1. Ca2PbSnO6, (010) thin film, slab thickness of about 12 Å, indexed in the ordered cell, O atoms nearest the surface replaced with S: hybrid DFT (HSE06) CBM depth below vacuum 5.40 eV
2. Mg2HgZn2Te5 (space group No. 44), (1 0 0) face, 8.9 Å thick layer: HISS CBM depth below vacuum 3.33 eV
3. InGeS3 (space group No. 162), two-dimensional crystal, layer count 4: r²SCAN+D3(BJ) CBM depth below vacuum 4.76 eV
4. anti-CdCl2-type Cs2O (space group R-3m), (11-20) surface, 8.3 Å film: PBE0@PBE CBM depth below vacuum 0.86 eV; vs lab value: Cs2O (R-3m): electron affinity 0.6 eV (approximate)